With HSE06, on the structure from r²SCAN+U+rVV10, of the electrons alone, at long wavelengths, we obtain for LuWO₄ (lutetium tungsten oxide) in No. 13 a birefringence of 0.090 and a refractive index of 2.149.
With HSE06, on the structure from r²SCAN, of the electrons alone, at long wavelengths, we obtain for Gd₃AsO₇ in No. 62 a birefringence of 0.033 and a refractive index of 2.006.